Computed values

compound, symmetry, functional, remark, result
DyLuCu2O4, P-3m1, DFT-HSE06, 4f levels left out, theoretical least direct gap 4.09 eV
CoGaAl2, Cmcm, DFT-r2SCAN, -, shear modulus 71 GPa; Young's modulus 177 GPa
orthorhombic Pt8Ba16O23Se, Amm2, DFT-r2SCAN, -, net moment 0.00 μB/atom
cubic BaLiBO3, P213, DFT-HSE06, -, theoretical band gap 5.40 eV